Simulation summary

We ran RPBE-D3//r²SCAN+rVV10 on Si(OEt)4 adsorbed on fluorinated monoclinic HfO2(001), with 7.6 bridging F per nm² (0.95 intact molecules per nm²) (remark: not checked against measurements; one of several forms of this termination; the surface is metastable, as it has a lower form; at best metastable, as a reacted form is lower in r2SCAN+rVV10) and found that its adsorption energy (negative if bound) is -1.26 eV.

When H2O adsorbed on Si(111), with one F on each top Si atom (coverage 0.87 per nm², intact) is calculated with r²SCAN+rVV10 (remark: not checked against measurements; an idealized termination), the adsorption energy (negative if bound) is -0.29 eV.

When CO2(ads) on a-SiO2, OH site density 4.1 /nm² (0.69 intact molecules per nm²) is calculated with rev-vdW-DF2//r²SCAN+rVV10 (remark: the same calculation in r2SCAN+rVV10 missed its lab check; one small patch, and a learned potential made the glass; the surface is metastable, as it has a lower form; at best metastable, as a reacted form is lower in r2SCAN+rVV10), the adsorption energy (negative if bound) is -0.35 eV.

When adsorbed Al(CH3CH(CH2)CH3)Cl2 on the mixed Al–Rh-terminated (110) facet of RhAl is calculated with RPBE//rev-vdW-DF2 (remark: the same calculation in rev-vdW-DF2 missed its lab check), the adsorption energy E_ads (negative = bound) is -0.64 eV and the formation energy (reference phases: Al(s), CH4(g), HCl(g), H2(g)) is 0.41 eV.

When aniline adsorbed on amorphous Al2O3 with 7.2 F per nm² (coverage 0.90 per nm², intact) is calculated with ωB97M-V//r²SCAN+rVV10 (remark: not checked against measurements; one small patch, and a learned potential made the glass; the surface is metastable, as it has a lower form; a bond of the surface opens), the adsorption energy (negative if bound) is -2.11 eV.

We ran rev-vdW-DF2 on NF3 adsorbed on the clean Cu(111) surface (1.14 intact molecules per nm²) (remark: the same calculation in r2SCAN+rVV10 missed its lab check; at best metastable, as a reacted form is lower in r2SCAN+rVV10) and found that its adsorption energy (negative if bound) is -0.13 eV.

When Si2H6 on CH3CH(CH3)O-covered C54 TiSi2(111) (Si-terminated, initially 4.4 CH3CH(CH3)O/nm²) (slab cell with a surface area of 1.36 nm²) is calculated with RPBE//rev-vdW-DF2 (remark: the same calculation in rev-vdW-DF2 missed its lab check on clean surfaces; the surface itself rearranges; the layer rearranges into a lower form than its reference; an adsorbed state may be short-lived; the search may have missed a lower arrangement of the layer), the adsorption energy E_ads (negative = bound) is 0.14 eV.

When β-phase Si3N4(0001) with 6.0 NH2 and 6.0 NH per square nanometre and COS adsorbed on it (0.67 intact molecules per nm²) is calculated with HSE06-D3//r²SCAN+rVV10 (remark: not checked against measurements), the adsorption energy (negative if bound) is -0.30 eV.

We ran RPBE//rev-vdW-DF2 on Mo(C6H6)2/t-MoSi2(112) (Si-terminated) (remark: the same calculation in rev-vdW-DF2 missed its lab check) and found that its adsorption energy E_ads (negative = bound) is 0.15 eV and its ΔEf (vs. Mo(s), CH4(g), H2(g)) is 16.00 eV.

We ran r²SCAN+rVV10//rev-vdW-DF2 on PF3 adsorbed on Mo(110) precovered with 6.8 O per nm² (1.75 nm² cell) (remark: the same calculation in rev-vdW-DF2 missed its lab check on clean surfaces) and found that its adsorption energy E_ads (negative = bound) is -1.75 eV.

When CH4 adsorbed on Al/Ni-terminated NiAl(110) precovered with 5.3 CH3 per nm² (0.94 nm² cell) is calculated with optB88-vdW//rev-vdW-DF2 (remark: the same calculation in rev-vdW-DF2 missed its lab check on clean surfaces), the adsorption energy E_ads (negative = bound) is -0.22 eV and the weakening of adsorption relative to the clean surface (positive if weaker) is -0.08 eV.

When AlH2F surface species on a RuAl(100) slab with aluminum termination is calculated with RPBE//rev-vdW-DF2 (remark: the same calculation in rev-vdW-DF2 missed its lab check), the adsorption energy E_ads (negative = bound) is -1.90 eV and the ΔEf (vs. Al(s), HF(g), H2(g)) is -2.32 eV.

When SiMe3(NMe2) adsorbed on a free monolayer of MoS2 (0.72 intact molecules per nm²) is calculated with RPBE-D3//r²SCAN+rVV10 (remark: not checked against measurements), the adsorption energy (negative if bound) is -0.61 eV.

We ran r²SCAN+rVV10 on Ti(NMe2)4 adsorbed on a free sheet of graphene (0.77 intact molecules per nm²) (remark: not checked against measurements) and found that its adsorption energy (negative if bound) is -0.66 eV.

We ran HSE06-D3//r²SCAN+rVV10 on pyridine adsorbed on bare GaN(10-10) (coverage 1.01 per nm², intact) (remark: not checked against measurements) and found that its adsorption energy (negative if bound) is -1.76 eV.

We ran r²SCAN+rVV10//rev-vdW-DF2 on SiF4 on Co/Si-terminated CoSi2(110) (remark: the same calculation in rev-vdW-DF2 missed its lab check) and found that its adsorption energy E_ads (negative = bound) is -0.30 eV and its formation energy taking HF(g), SiH4(g) and H2(g) as reference states is -5.84 eV.

When HCHO adsorbed on Ir(211) is calculated with r²SCAN+rVV10//rev-vdW-DF2 (remark: the same calculation in rev-vdW-DF2 missed its lab check), the adsorption energy E_ads (negative = bound) is -2.05 eV and the formation energy taking CH4(g), H2O(g) and H2(g) as reference states is 0.56 eV.

We ran r²SCAN+rVV10//rev-vdW-DF2 on C6H6/Ni(111) (remark: the same calculation in rev-vdW-DF2 missed its lab check) and found that its adsorption energy E_ads (negative = bound) is -1.88 eV and its formation energy relative to CH4(g) and H2(g) is 5.39 eV.

We ran RPBE-D3//r²SCAN+rVV10 on HfCl4 adsorption on fluorinated bixbyite Y2O3(111), F coverage 9.3 nm⁻² (0.52 intact molecules per nm²) (remark: not checked against measurements; one of several forms of this termination) and found that its adsorption energy (negative if bound) is -1.84 eV.

We ran rev-vdW-DF2 on SiMe3(OMe) adsorbed on TiN(111), with a full layer of NH in the places of the next N (1.08 intact molecules per nm²) (remark: not checked against measurements; an idealized termination) and found that its adsorption energy (negative if bound) is -0.46 eV.

When the ClF3/amorphous InGaZnO4 adsorption system with a bare substrate (0.86 intact molecules per nm²) is calculated with HSE06-D3//r²SCAN+rVV10 (remark: not checked against measurements; partly dissociated, with a bond stretched by over 18%; one small patch, and a learned potential made the glass; at best metastable, as a reacted form is lower in r2SCAN+rVV10), the adsorption energy (negative if bound) is -0.96 eV.

When HCl adsorbed on bare Al(111) (coverage 0.91 per nm², intact) is calculated with r²SCAN+rVV10 (remark: this method missed its lab check; at best metastable, as a reacted form is lower in r2SCAN+rVV10), the adsorption energy (negative if bound) is -0.19 eV.

We ran HSE06-D3//r²SCAN+rVV10 on thiophene adsorbed on hydroxylated anatase TiO2(001), with 4.7 terminal OH per nm² (0.78 intact molecules per nm²) (remark: not checked against measurements; the real surface's reconstruction is left out) and found that its adsorption energy (negative if bound) is -0.71 eV.

When the CH3NCH2 adsorbate on an ε-TaN(10-11) slab with N termination is calculated with rev-vdW-DF2 (remark: this method missed its lab check), the adsorption energy E_ads (negative = bound) is -3.26 eV and the formation energy taking CH4(g), NH3(g) and H2(g) as reference states is -0.15 eV.